Within HSE06, FeRhTa$_{4}$ (P4/mcc) is found to have a N(E) within ~0.4 eV of E$_{F}$ of 0.653 states/eV per atom.

The (10-11) surface of Fe3AlGe (R-3m) (8.4 Å film) was studied in PBEsol, where its surface energy σ equals 2.12 J m⁻².

A phosphorus substitutional on tellurium (PTe) (site 6 of 6) in Cd$_{3}$Hg$_{2}$Te$_{6}$Zn (P1) (1 in 18) was studied in r2SCAN, where its length of lattice vector a equals 4.539 angstrom, its lattice parameter b equals 9.112 angstrom, its length of lattice vector c equals 10.22 angstrom, its average distance from the dopant site to its 4 nearest neighbors equals 2.467 angstrom and its change in cell volume per atom equals -2.058 %.

F$_{8}$NiY$_{2}$ (C2/m) was studied in PBEsol, where its maximum site-projected spin moment equals 1.677 Bohr magnetons.

ZrTiPt2Si2 (R3m) was studied in PBEsol, where its K$_{0}$ equals 172 GPa.

the (001) NiV surface (P4/nmm) (10.8 Å film) was studied in r²SCAN+rVV10, where its work function equals 3.86 eV.

Nb$_{2}$PdSSe$_{5}$ (Cm) was studied in HSE06+D3(BJ), where its N(E) within ~0.4 eV of E$_{F}$ equals 0.132 states/eV per atom.

Within mBEEF, the (11$\bar{2}$0) Ga$_{3}$InP$_{3}$Sb surface (P3m1) (4.0 Å film) is found to have a CBM depth below vacuum of 3.81 eV.

Within r2SCAN, the (010) CdS$_{3}$SeZn$_{3}$ surface (Cm) (9.8 Å film) is found to have a surface energy σ of 0.43 J m⁻².

PtPdNi2 (R3m) was studied in r2SCAN, where its length of lattice vector a equals 2.690 angstrom, its length of lattice vector c equals 25.34 angstrom, its theoretical density equals 13.14 g/cm3, its average nearest-neighbor distance equals 2.610 angstrom and its shortest interatomic distance d$_{min}$ equals 2.597 angstrom.

Within PBEsol, Sb$_{4}$SeTe$_{5}$ (Imm2) is found to have a V/N of 29.7 A^3/atom.

Zn substituting for Ga in Mg2Ir5GaB2 (P4/mbm) (1 in 4) was studied in r2SCAN, where its substitution energy equals 0.71 eV.